Computed values

compound & symmetry & case & functional & remark & result & measured \\
\hline
Cd1 S2 Zn1 & R3m & - & PBE & - & atomic volume 23 Å^3/atom & - \\
BST 50/50 & P4/mmm & P4/mmm configuration, 67% heteroatomic pairs & PBEsol & doubtful: the cells may differ in a second way, such as a distortion that only some of them made, so their differences needn't come from the stated change & computed band gap 1.8 eV & Ba0.5Sr0.5TiO3 (alloy, Pm-3m): optical gap 3.05 eV (film, spin-coated at 5500 rpm on Si(100), annealed 850 C, reflectance Tauc plot) \\